{"formula": "bare Mo(110)", "case": "Hf atom (in C11H13Hf; bonded to H and 11 C, and to 3 Mo of the surface) of reacted HfCp2Me2 (split into C11H13Hf (on Mo) and CH3 (on Mo)), coverage 0.89 per nm²", "xc": "r2SCAN+rVV10", "remark": "other products may be lower", "r(Hf-H) [Å]": 2.16, "shortest Hf–C bond [Å]": 2.30, "d_max(Hf–C) [Å]": 2.56, "shortest Hf(adsorbate)–Mo(surface) bond length [Å]": 3.00, "d_max(Hf–Mo_surf) [Å]": 3.40, "vertical offset Δz from the highest non-H atom of the pre-adsorption surface [Å]": 2.8}
{"formula": "a Ga dangling bond (backed by three N) near the interface of SiO2 on the polar faces of Al0.25Ga0.75N", "case": "0.6 Å into the Al0.25Ga0.75N from interface 1, the metal face, (0001), of Al0.25Ga0.75N against SiO2", "xc": "HSE", "remark": "one site in one model; this method failed its lab check on Si and SiC", "thermodynamic charge-state transition energy (+1/0) from the valence band top of Al0.25Ga0.75N [eV]": 3.08, "Ec − E(+1/0), Al0.25Ga0.75N [eV]": 0.64, "thermodynamic charge-state transition energy (+1/0) measured from the valence band top of amorphous SiO2 [eV]": 4.06, "conduction band minimum of amorphous SiO2 minus the (+1/0) charge transition level [eV]": 3.41}
{"formula": "the gas-phase reaction WO2Cl2 → WO2Cl + Cl", "xc": "PBE0-D3(BJ)", "heat of reaction, ΔH, at 298 K [kJ mol⁻¹]": 445.9, "reaction entropy change, ΔSr, at 298 K and 1 bar [J/(mol K)]": 149}
{"formula": "free-standing 2H-WSe2 monolayer with Sn at the Se site", "xc": "HSE", "remark": "a lower bound, as the guest's own compounds aren't counted; not checked against measurements", "defect formation energy in the neutral charge state, W-rich limit, α-Sn reference [eV]": 2.25, "defect formation energy in the neutral charge state, Se-rich limit, α-Sn reference [eV]": 3.22}
{"formula": "the reaction CH3CH* → CH3* + CH* on Al-terminated RuAl(100)", "xc": "harmonic transition-state theory on optB88-vdW//rev-vdW-DF2", "remark": "the same calculation in rev-vdW-DF2 missed its lab check on barriers", "log10 of the rate constant of the forward reaction in s⁻¹ at 200 °C": -3.1, "log10 of the rate constant of the forward reaction in s⁻¹ at 300 °C": -0.3, "log10 of the rate constant of the forward reaction in s⁻¹ at 400 °C": 1.8, "log10 of the reverse rate coefficient in s⁻¹ per surface site at 300 °C, for unit coverages of the reacting species": -1.0}
{"formula": "reaction Ir(CH2CHCCH2)(Cp)* → Ir(Cp)* + CH2CHCCH2* on Ir(111)", "xc": "RPBE//rev-vdW-DF2", "remark": "this method puts whole depositions too far uphill", "energy of reaction with all species adsorbed separately [eV]": -0.51}
{"formula": "adsorbed CO2 on bare Ru(0001)", "case": "coverage 0.99 per nm², intact", "xc": "r2SCAN+rVV10", "net charge of the adsorbed species by Bader partitioning [e]": -0.92, "work function change upon adsorption [eV]": 0.36}
{"formula": "amorphous Si3N4 with 4.3 NH2 and 4.3 NH per nm²", "case": "(cyclopentadienyl)tris(dimethylamido)hafnium adsorbed on a full inhibitor layer of butylamine (bound by BuNH2 → C4H11N*; 1.7 per nm²), 1.16 nm² cell", "xc": "optB88-vdW//r2SCAN+rVV10", "remark": "not checked against measurements; one patch of a glass that a learned potential made; the slab has a lower form", "ΔE_ads for the molecularly adsorbed state (negative = stable) [eV]": -1.35}
{"formula": "amorphous HfO2 surface bearing 6.7 OH groups per nm²", "case": "reaction C6H11* + H2 → C6H12 + H* at a full inhibitor layer of 3-hexyne (bound by hexyne + H* → C6H11*; 2.5 per nm²), 1.19 nm² cell", "xc": "r2SCAN+rVV10", "remark": "one patch of a glass that a learned potential made", "lower bound on ν_imag of the transition state [cm⁻¹]": 854}
{"formula": "intermetallic MoAl3", "sg": "#12", "xc": "r2SCAN+rVV10//rev-vdW-DF2", "ΔfH at T = 298 K within the harmonic approximation [eV atom⁻¹]": -0.346}
{"formula": "Heusler MgNi2Sn", "xc": "r2SCAN+SOC", "remark": "not checked against measurements", "ρ₀ × λ, isotropic constant electron mean free path [×10⁻¹⁶ Ω m²]": 8.23}
{"formula": "clean GaAs(001)-c(4×4)β", "case": "reaction Al(CH3)3(g) → Al(CH3)2* + CH3* (dissociative adsorption) at the two atoms of one dimer (bare As and bare As), the dimer is the middle one of its block, 1.28 nm² cell", "xc": "transition-state theory on RPBE//r2SCAN+rVV10", "remark": "r2SCAN+rVV10 missed its lab check on barriers", "log10(rate/s⁻¹) per free site from the gas at 1 Torr, 400 °C": -13.6, "log10(rate/s⁻¹) per free site from the gas at 1 Torr, 550 °C": -11.1, "log10(rate/s⁻¹) per free site from the gas at 1 Torr, 700 °C": -9.3}
{"formula": "a 5-layer stack of BN in Ab Ca Bc Ca Ac stacking", "case": "sites lettered from the bottom, anions in capitals", "xc": "HSE06 on r2SCAN+rVV10 geometries", "remark": "not checked against measurements", "calculated bandgap energy [eV]": 5.55}
{"formula": "aqueous Si(NH2)-NH at a corner of the cage Si4(NH)6, whose other corners bear H", "case": "before any attack on the bond shown by the dash", "xc": "B3LYP-D4/C-PCM", "interatomic distance r(Si-N) for the bond to the departing group [Å]": 1.747}
{"formula": "isolated neutral Pd–Cs atom pair", "case": "lowest electronic state found, relative to the separate atoms", "xc": "scalar-relativistic LDA", "remark": "not checked against measurements", "interaction potential at an internuclear distance of 2.4 Å [eV]": -2.417}
{"formula": "Al(acac) adsorbed on Al/Co-terminated CoAl(110)", "case": "acac: acetylacetonate", "xc": "r2SCAN+rVV10//rev-vdW-DF2", "remark": "the same calculation in rev-vdW-DF2 missed its lab check; the slab's lower magnetic state isn't used", "formation energy relative to Al(s), CH4(g), H2O(g) and H2(g) [eV]": 2.51}
{"formula": "(111) surface of silicon with one H atop every top-layer Si atom", "case": "etch step (*Si)SiH2(OH) + HF(g) + H2O(g) → *SiH + H2O(g) + SiH2F(OH)(g) (HF breaking the last Si-Si back bond, with H2O as the proton's relay), 1.15 nm² cell", "xc": "RPBE//r2SCAN+rVV10", "remark": "not checked against measurements", "coadsorption energy of the two molecules before reaction (negative = bound) [eV]": -0.45, "ΔE_rxn (separated reactants → separated products) [eV]": -1.38, "energy of the adsorbed product state with respect to the separated reactants [eV]": -1.25, "energy change on desorption of both gaseous products [eV]": -0.13}
{"formula": "amorphous SiO2 surface bearing 4.1 OH groups per nm²", "case": "MoCl5 adsorbed on a full inhibitor layer of trimethoxy(phenyl)silane (bound by SiPh(OMe)3 + H* → SiC8H11O2* + CH4O; 2.1 per nm²), less one molecule per cell,, 1.45 nm² cell", "xc": "rev-vdW-DF2//r2SCAN+rVV10", "remark": "not checked against measurements; one patch of a glass that a learned potential made; the reference layer relaxed to a lower form; the slab has a lower form", "ΔE_ads for the molecularly adsorbed state (negative = stable) [eV]": -1.00}
{"formula": "the aqueous cleavage of the Si-N bond of Si(OH)3-NHSiH3 (a cluster model of silicon nitride) by water", "case": "3 further explicit waters, in pure water, associative path", "xc": "DLPNO-CCSD(T)/CBS//B3LYP-D4 plus ωB97M-V/SMD solvation", "remark": "this method missed its lab check; the change with temperature is unreliable; ωB97M-V's Si-N barriers are far below those from measured etch rates", "log10 k (Eyring, per bond, k in s⁻¹, 80 °C, pure water)": -3.2, "log10 k (Eyring, per bond, k in s⁻¹, 160 °C, pure water)": -1.9}
{"formula": "P substituting for Si at the coincidence interface of Si-terminated CoSi2(111) with β-Si3N4(0001)", "case": "one solute atom per 0.49 nm², matched at 4:1 surface cells, rotated by 0°, Si3N4 strained by -1.2% and -1.2%", "xc": "GGA-PBEsol", "remark": "the same calculation in r2SCAN missed its lab check; an idealized interface, with no sites tried inside the Si3N4; the fracture surfaces are metastable", "Rice-Wang change in work of separation per solute atom, solute on the CoSi2 fracture surface (negative if embrittling) [eV]": -0.81}
{"formula": "gas-phase dissociative electron attachment e⁻ + GaMe2(tBu) → GaMe(tBu) + CH3⁻", "xc": "r2SCAN-D4//ωB97X-D3(BJ)", "remark": "not checked against measurements", "thermodynamic threshold energy at 0 K [eV]": 3.05}
{"formula": "bare α-Al2O3(0001)", "case": "surface O atom (bonded to H and 3 Al; donating an H bond to O; 0.1 Å below the adsorbate-free surface's top heavy atom) beside reacted hexafluoroacetylacetone (enol) (split into C5HF6O2 (on Al) and H (on O)), coverage 0.73 per nm²", "xc": "r2SCAN ΔSCF on r2SCAN+rVV10 geometries", "remark": "its lab check passed, but had no case like this; other products may be lower", "BE(O 1s) relative to E_vac of the surface prior to adsorption (single-line experimental calibration) [eV]": 538.16, "O 1s CLS relative to the substrate component [eV]": 2.82, "initial-state component of the O 1s binding energy shift with respect to the substrate line [eV]": 2.08, "O 1s core-level shift from the substrate line (final-state part only) [eV]": 0.74}
{"formula": "amorphous oxide with a metal composition of In:Ga:Zn = 1:2:1", "case": "O atom (bonded to 2 Ga and 1 Zn; 3.50 Å from the defect) at an O vacancy (charge +2; the missing O was bonded to 1 In and 2 Ga; nearest metals In at 1.8 Å, Ga at 2.1 Å, Ga at 2.9 Å, Zn at 3.2 Å and Ga at 3.3 Å)", "xc": "r²SCAN", "remark": "not checked against measurements; a learned potential made the glass; without the cell's charged background, about 0.2 eV higher per unit of positive charge; with the core hole its sign may differ", "O 1s XPS binding energy shift (initial-state approximation) referenced to the mean of all O sites in the defect-free film [eV]": 0.04, "defect-induced initial-state shift in the O 1s binding energy of the same atom [eV]": 0.07}
{"formula": "Rh(C2H5)(CO)2* → Rh(C2H4)(CO)2* + H* on Al/Rh-terminated RhAl(110)", "xc": "harmonic transition-state theory on r2SCAN+rVV10//rev-vdW-DF2", "remark": "the same calculation in rev-vdW-DF2 missed its lab check on barriers; the barrier may be too low, as DFT didn't follow the whole path", "log10 of the rate constant of the forward reaction in s⁻¹ at 200 °C": 10.2, "log10 of the rate constant of the forward reaction in s⁻¹ at 300 °C": 10.6, "log10 of the rate constant of the forward reaction in s⁻¹ at 400 °C": 10.9, "log10 of the reverse rate coefficient in s⁻¹ per surface site at 300 °C, for unit coverages of the reacting species": 3.9}